formula; space group; system; theory; remark; result
In₈PAs₆Sb; Cm, no. 8; neutral In on the As site (site 3 of 6), 32-atom supercell, referenced to the pure elements; DFT-r2SCAN; doubtful; E_form 2.01 eV
TiHf₂TaSe₈; C2/m, no. 12; -; r²SCAN+D3(BJ); -; mean atomic volume 23.5 Å3/atom
Pd₃Sn₂S₂; I2₁3, no. 199; Te atom occupying a S lattice site, 1/8 substitution; DFT-PBEsol; -; density of states within about 0.4 eV of the Fermi energy 0.366 states/eV per atom
GaSi₃C₃N; Pm, no. 6; neutral missing C atom (site 3 of 3), 32-site supercell; optB86b-vdW; -; "theoretical widest DOS gap near the Fermi level EF 1.322 eV; theoretical gap between the highest occupied and lowest unoccupied levels 0.913 eV"
Ca2Ni3O8; C2/m; -; DFT-r2SCAN; -; mean atomic volume 11.0 Å3/atom
TaMnIr₂; P4/mmm, no. 123; Nb atom occupying a Ta lattice site, 1/8 substitution; MACE-MPA-0 (machine-learned potential); -; energy of substitution 0.35 eV
Sc₂GeS; R3̄m, no. 166; Cl atom occupying a S lattice site, 1/7 substitution; MACE-MPA-0 (machine-learned potential); -; energy of substitution 0.80 eV
Ta₂AlO₆; P4₂/mnm, no. 136; (001) slab, film thickness 8.9 Å; DFT-PBEsol; -; work function Φ 4.38 eV
SrLa₂S₂F₄; I4/mmm, no. 139; -; DFT-HSE06; -; theoretical VBM–CBM gap 2.71 eV
Fe₆GaGe; P6̄m2, no. 187; neutral missing Fe atom (site 1 of 2), 24-atom supercell, referenced to the pure elements; DFT-HSE06; doubtful: it includes the strain energy of another functional's geometry; E_form 0.55 eV
LaSe2; C2/m; Sb substituting for Se (next to 4 La and 1 Se), 1 in 16; PET-OMat-S (machine-learned potential); doubtful: the cells may differ in a second way, such as a distortion that only some of them made, so their differences needn't come from the stated change; energy of substitution 1.99 eV
Pd₃CuO₆; Cmmm, no. 65; neutral missing Pd atom (4-fold site), 30-atom supercell, referenced to the pure elements; BEEF-vdW; doubtful: it includes the strain energy of another functional's geometry; E_form 2.87 eV
HfZrTi₆Mn₄; I4/mmm, no. 139; -; DFT-HSE06; -; compression modulus 144 GPa
ζ′-Au₅Sn; -; Cu atom occupying an Au lattice site (next to 10 Au and 2 Sn), 1/20 substitution; DFT-r2SCAN; -; energy of substitution 0.06 eV
Sc₂NiIn; P4/mmm, no. 123; -; DFT-PBEsol; -; mean atomic volume 18.5 Å3/atom
NbW₂MoCo₈; P3m1, no. 156; neutral missing W atom (next to 12 Co, 1 Mo and 3 W), 36-site supercell; vdW-DF2; doubtful: the result may owe much to the strain of another method's geometry; "density of states within about 0.4 eV of the Fermi energy 1.612 states/eV per atom; spin polarization near the Fermi level -1.63 %; net spin magnetisation per cell 2.811 μ_B; highest spin moment of any atom 0.213 μ_B"